Within r²SCAN+D3(BJ), a GaAs(100) slab (space group P4$_{2}$/mnm, #136) (17.3 Å film) is found to have an E$_{vac}$ − E$_{VBM}$ of 5.28 eV. Measurements on GaAs (F-43m) find an ionisation energy of 5.4 eV (single crystal, (100) face, 298 K, photoemission yield spectroscopy). The point defect $\mathrm{Ag_{Cu}}$ in CuNO$_{3}$ (space group R-3c, #167) (1 in 8) was studied in HSE (remark: doubtful: it includes the strain energy of another functional's geometry), where its ΔE$_{sub}$ equals -0.08 eV. Within HISS, a Ga$_{3}$CuEu(100) slab (space group I4mm, #107) (8.4 Å film) (remark: not the ground state; doubtful: it includes the strain energy of another functional's geometry) is found to have a specific surface energy of 1.00 J/m2. Within GGA-PBEsol, the (110) surface of RhCoZnSn (space group F-43m) (4.3 Å film) is found to have a mean NN distance of 2.555 Å, a height difference between the highest and lowest nuclei in the film of 2.708 Å and a shortest interatomic distance of 2.513 Å. Within r²SCAN+rVV10, the neutral point defect $\mathrm{Li_{i}}$ in MnLi$_{2}$F$_{5}$ (space group C2/c, #15) (32-atom cell) (remark: doubtful) is found to have a calculated width of the largest electronic gap close to E$_{F}$ of 1.471 eV. Within HISS, Co$_{2}$Rh$_{3}$Ru (space group P3m1, #156) is found to have a magnetic moment per atom of 1.26 Bohr magnetons per atom. Within GGA-PBEsol, the (101) surface of V2MnRu3 (space group P4/mmm) (5.7 Å film) (remark: not the ground state; doubtful) is found to have a density of states within about 0.2 eV of the Fermi energy of 1.000 states/eV per atom, a spin polarization near E$_{F}$ of -16.35 % and a maximum atom-resolved spin moment of 3.234 μB. Within HSE, the neutral point defect $\mathrm{V_{S}}$ in Zr$_{2}$S$_{3}$ (space group P-31c, #163) (40-atom cell, Zr-rich) (remark: doubtful: it includes the strain energy of another functional's geometry) is found to have a formation energy of 1.40 eV.